DFT results

1. Pt5SnSb in P4/mmm, neutral V(Sb) center, 28-atom cell, μi = μi(pure element): MACE-MPA-0 (machine-learned potential) ΔEf 3.3 eV
2. W3MoSe6Te2 in Imm2, neutral Mo-on-W antisite (next to 6 Se), 24-atom cell, from the pure elements: r²SCAN+rVV10 ΔEf -0.4 eV
3. Ge5Si5C2 in P1, neutral V(C) center (next to 1 Ge and 3 Si), 24-atom cell, μi = μi(pure element): vdW-DF (remark: doubtful: it includes the strain energy of another functional's geometry) ΔEf -1.2 eV
4. KInTe2 in I4/mcm, neutral K vacancy, 32-atom cell, from the pure elements: SevenNet-0 (machine-learned potential) ΔEf 1.9 eV
5. HfCuGaAl in Pmmm, neutral Cu(Al) center, 32-atom cell, μi = μi(pure element): DFT (r2SCAN) ΔEf 0.9 eV
6. Sc8Se in P-62m, neutral Sc interstitial, 27-atom cell, Se-rich: DFT-PBEsol ΔEf 3.1 eV
7. Ti4NbCN4 in I4/mmm, neutral Ti(Nb) center, 50-atom cell, μi = μi(pure element): hybrid DFT (HSE06) (remark: doubtful: it includes the strain energy of another functional's geometry) ΔEf -1.2 eV
8. ScFe4Si2 in P42/mnm, neutral Si-on-Fe antisite, 28-atom cell, from the pure elements: SevenNet-0 (machine-learned potential) ΔEf -0.3 eV
9. Rb2PdP2 in Cmcm, neutral P(i) center, 30-atom cell, μi = μi(pure element): WC (remark: doubtful: it includes the strain energy of another functional's geometry) ΔEf 0.3 eV
10. HfMoCr4 in F-43m, neutral V(Hf) center, 24-atom cell, μi = μi(pure element): DFT-PBEsol ΔEf 4.2 eV
11. Sn2Ge3Se4Te in Cm, neutral Se(Sn) center (next to 4 Se and 2 Te), 30-atom cell, μi = μi(pure element): hybrid DFT (HSE06) (remark: doubtful: it includes the strain energy of another functional's geometry) ΔEf 1.6 eV
12. Sn3SbBi3 in P-1, neutral V(Sn) center (site 2 of 3), 28-atom cell, μi = μi(pure element): optB88-vdW (remark: doubtful: it includes the strain energy of another functional's geometry) ΔEf -0.2 eV
13. VMoC in P3m1, neutral Vac(Mo) center, 27-atom cell, μi = μi(pure element): PET-OMat-S (machine-learned potential) ΔEf 3.5 eV
14. H2MnAsO5 in C2/c, neutral O vacancy (next to 1 As and 1 Mn), 36-atom cell, from the pure elements: SCAN+rVV10 (remark: not the ground state; doubtful: it includes the strain energy of another functional's geometry) ΔEf 2.7 eV
15. Hf3TiSe8 in R-3m, neutral O(i) center, 24-atom cell, μi = μi(pure element): SevenNet-l3i5+D3(BJ) (machine-learned potential) ΔEf -2.2 eV
16. Sr3Zn2Sn2 in Immm, neutral V(Sr) center (12-fold site), 35-atom cell, μi = μi(pure element): PET-OMat-S (machine-learned potential) ΔEf 2.5 eV
17. NaScPb2O6 in R3, neutral V(O) center (site 1 of 2), 30-atom cell, μi = μi(pure element): hybrid DFT (HSE06) (remark: doubtful: it includes the strain energy of another functional's geometry) ΔEf 1.8 eV
18. Sc2Rh5P2 in P4/mmm, neutral P(Rh) center (14-fold site), 36-atom cell, μi = μi(pure element): rVV10 (remark: doubtful: it includes the strain energy of another functional's geometry) ΔEf -0.1 eV
19. MgZn7O8 in Cm, neutral Zn vacancy (site 6 of 7), 32-atom cell, from the pure elements: PET-OMat-S+D3(BJ) (machine-learned potential) ΔEf 5.5 eV
20. LaCoBC in P4/nmm, neutral C(i) center, 32-atom cell, μi = μi(pure element): DFT (r2SCAN) ΔEf -0.4 eV
21. BaCaMgAu2 in I-4m2, neutral V(Ba) center, 25-atom cell, μi = μi(pure element): DFT-PBEsol ΔEf 2.5 eV
22. Rh5Ga2Ge in Pbam, neutral Ge(Ga) center, 32-atom cell, μi = μi(pure element): r²SCAN+rVV10 (remark: doubtful: it includes the strain energy of another functional's geometry) ΔEf 0.3 eV
23. Sc3HfAl8 in Cm, neutral Hf(Al) center (site 2 of 4), 36-atom cell, μi = μi(pure element): r²SCAN+D3(BJ)+SOC (remark: doubtful: it includes the strain energy of another functional's geometry) ΔEf 1.8 eV
24. BaVSnF6 in P1, neutral Sn(i) center, 27-atom cell, μi = μi(pure element): DFT (r2SCAN) (remark: doubtful: it includes the strain energy of another functional's geometry) ΔEf 3.9 eV